Computed values

formula, space group, case, theory, remark, result
CuNi2I6, C2/m, -, PBE+D3(BJ), not the ground state, density of states at the Fermi level 0.729 states/eV per atom; spin polarisation near the Fermi level 57.82 %; largest spin moment on one atom 1.138 μB
HfMoP2, Imm2, -, WC, -, density of states at the Fermi level 0.150 states/eV per atom; mean Fermi velocity 3.095 10⁵ m/s
Ge3C, R3m, "(11-20) surface plane, d_slab = 5.5 Å", DFT (PBE), -, density of states at the Fermi level 0.514 states/eV per atom
RuCo2, P-3m1, "(0001) surface plane, d_slab = 18.3 Å", DFT (PBE), not the ground state, density of states at the Fermi level 1.347 states/eV per atom; spin polarisation near the Fermi level -23.19 %; largest spin moment on one atom 1.538 μB